{"compound": "chlorine substituting for oxygen in amorphous indium zinc oxide with In:Zn = 1:5", "system": "at an O site originally bonded to In at 2.04 Å, In at 2.08 Å, In at 2.13 Å, Fermi level at the conduction band minimum, against ½Cl2 and ½O2", "method": "DD-PBE0", "remark": "a learned potential made the glass; not checked against measurements; one site in one model; the ion has left its site, so it's more like an interstitial near a neutral vacancy", "E_f (q = -1) [eV]": 1.61}
{"compound": "an O vacancy near the interface of HfSiO4 on Si(001)", "system": "2.9 Å into the amorphous HfSiO4 from interface 2, the lower (001) face of Si against HfSiO4, at a site bonded to 3 Hf, Fermi level at the VBM of Si, against O2 molecules", "method": "HSE06", "remark": "one site in one model; includes a wider rearrangement of the stack; not converged with the cell's size; not checked against measurements", "E_f (q = 0) [eV]": 4.82}
{"compound": "Hf(cyclo[CCHCHCHCH])(CH3)2Cp adsorbed on Hf/N-terminated HfN(100)", "method": "RPBE//rev-vdW-DF2", "remark": "the same calculation in rev-vdW-DF2 missed its lab check", "ΔE_f (vs. Hf(s), CH₄(g), H₂(g)) [eV]": 12.64}
{"compound": "C2 adsorbed on the Si-terminated NbSi₂(10-12) surface precovered with 11.7 Si atoms/nm²", "system": "1.53 nm² cell", "method": "rev-vdW-DF2", "remark": "this method missed its lab check on clean surfaces; the surface itself rearranges; the layer rearranges into a lower form than its reference", "ΔE_form (ref. CH₄(g) and H₂(g)) [eV]": 3.89, "ΔΔE_ads vs. clean surface (positive = weaker binding) [eV]": 0.64}
{"compound": "CH₂(ads) on CH₃-precovered Ru(0001) with a CH₃ areal density of 5.9 × 10^14 cm⁻²", "system": "1.02 nm² cell", "method": "rev-vdW-DF2", "remark": "this method missed its lab check on clean surfaces", "ΔE_form (ref. CH₄(g) and H₂(g)) [eV]": 0.65, "ΔΔE_ads vs. clean surface (positive = weaker binding) [eV]": 0.25}
{"compound": "Al(EtCp)(CH3) adsorbed on Al/Ru-terminated RuAl(110)", "method": "rev-vdW-DF2", "remark": "this method missed its lab check; an adsorbate's ring lies on the surface, and has nearly left its metal; some starts fell apart, so it may be short-lived", "ΔE_f (vs. Al(s), CH₄(g), H₂(g)) [eV]": 4.64}
{"compound": "fluorine substituting for oxygen in amorphous gallium zinc oxide with Ga:Zn = 1:1", "system": "at an O site originally bonded to Ga at 1.86 Å, Ga at 1.87 Å, Zn at 1.93 Å, Fermi level at the conduction band minimum, against ½F2 and ½O2", "method": "HISS", "remark": "a learned potential made the glass; not checked against measurements; one site in one model; includes a lasting rearrangement of the glass", "E_f (q = -1) [eV]": -0.85}
{"compound": "SiH₃ on the (211) surface of rhodium precovered with 5.6 chlorine atoms per nm²", "system": "1.07 nm² cell", "method": "r2SCAN+rVV10//rev-vdW-DF2", "remark": "the same calculation in rev-vdW-DF2 missed its lab check on clean surfaces; an adsorbed state may be short-lived; the slab's lower magnetic state isn't used", "ΔE_form (ref. SiH₄(g) and H₂(g)) [eV]": -2.60}
{"compound": "Al_Ga near the a-Al₂O₃/a-InGa₃Zn₂O₈ interface", "system": "1.1 Å into the amorphous InGa3Zn2O8 from interface 1, at a site bonded to 4 O, Fermi level at the VBM of amorphous InGa3Zn2O8, against fcc Al and α-Ga", "method": "HSE06", "remark": "one site in one model; includes a wider rearrangement of the stack; not converged with the cell's size; a hybrid's energy for a metal is a doubtful reference; not checked against measurements", "E_f (q = 0) [eV]": -2.84}
{"compound": "SiH₂Cl adsorbed on the Si-terminated (112) surface of tetragonal WSi₂ precovered with Si at 9.6 nm⁻²", "system": "1.24 nm² cell", "method": "r2SCAN+rVV10//rev-vdW-DF2", "remark": "the same calculation in rev-vdW-DF2 missed its lab check on clean surfaces; the surface itself rearranges", "formation energy referenced to gas-phase SiH₄, HCl and H₂ [eV]": -1.81, "ΔΔE_ads vs. clean surface (positive = weaker binding) [eV]": -0.01}
{"compound": "interstitial C near the interface of amorphous Al2O3 on amorphous InGaZn4O7", "system": "5.7 Å into the amorphous InGaZn4O7 from interface 2, bonded to 3 O at charge +4, bonded to 1 In + 2 O at charge +2, Fermi level at the VBM of amorphous InGaZn4O7, against graphite", "method": "HSE06", "remark": "one site in one model; includes a wider rearrangement of the stack; not converged with the cell's size; its depth differs with its charge; not checked against measurements", "E_f (q = +3) [eV]": -3.13}
{"compound": "O interstitial in amorphous InGaZnO₄", "system": "at a site where it rests at charge 0 as a peroxide ion, with O bonded to Ga at 2.00 Å, Zn at 2.28 Å, and O bonded to Ga at 1.93 Å, Zn at 2.14 Å, In at 2.43 Å, Fermi level at the conduction band minimum, against ½O2", "method": "HISS", "remark": "a learned potential made the glass; not checked against measurements, and a related check on crystals missed; a single hole may be bound too weakly; one site in one model", "E_f (q = -1) [eV]": -0.48}
{"compound": "Cl on O's site in amorphous Ga-Zn oxide (Ga:Zn = 2:1)", "system": "at an O site originally bonded to Ga at 1.83 Å, Ga at 1.84 Å, Zn at 2.02 Å, Fermi level at the conduction band minimum, against ½Cl2 and ½O2", "method": "HSE06", "remark": "a learned potential made the glass; not checked against measurements; one site in one model; includes a lasting rearrangement of the glass", "E_f (q = +1) [eV]": 2.20, "E_f (q = -1) [eV]": 2.51}
{"compound": "Al vacancy near the interface of Al₀.₂₅Ga₀.₇₅N strained in-plane to the GaN(0001) lattice", "system": "6.1 Å into the Al0.25Ga0.75N from interface 2, the N face, (000-1), of GaN against Al0.25Ga0.75N, at a site bonded to 4 N, Fermi level at the VBM of GaN, against fcc Al", "method": "r²SCAN", "remark": "one site in one model; the defect moves or rebonds away from this site; not checked against measurements", "E_f (q = +4) [eV]": 9.63, "E_f (q = +3) [eV]": 9.10, "E_f (q = +2) [eV]": 9.46}
{"compound": "SiI₂CH₃ surface species on C54-TiSi₂(131) with Si and Ti in the outermost layer (axis lengths a < b < c)", "method": "r2SCAN+rVV10//rev-vdW-DF2", "remark": "the same calculation in rev-vdW-DF2 missed its lab check; some starts fell apart, so it may be short-lived", "formation energy ΔE_f with respect to gaseous CH₄, SiH₄, HI and H₂ [eV]": -3.77}
{"compound": "interstitial H near the Al₂O₃/Si(001) interface", "system": "0.8 Å into the amorphous Al2O3 from interface 2, the lower (001) face of Si against Al2O3, bonded to 1 O at charge +1, bonded to 1 Si at charge -1, Fermi level at the VBM of Si, against H2 molecules", "method": "HISS", "remark": "one site in one model; the defect moves or rebonds away from this site; not checked against measurements", "E_f (q = 0) [eV]": 1.40}